First-principles data

thermal ALD of Ru on Ru(0001) from Ru(cymene)(tmm), then O2, doses: 10 Pa for 2 s then 100 Pa for 10 s, with 5 s purges, cymene: p-cymene, tmm: trimethylenemethane by a mean-field microkinetic model on r²SCAN+rVV10//rev-vdW-DF2 (worse than guessing on published processes) (remark: this model missed its lab check; the model has no sink for the precursor's carbon, so any that stays limits growth; no growth of Ru, with solid RuO2 favoured; that may be false, as this functional puts deposition too far uphill) -> net Ru loading per cycle at T = 100 °C 0.00 atoms/nm², net Ru loading per cycle at T = 200 °C 0.00 atoms/nm²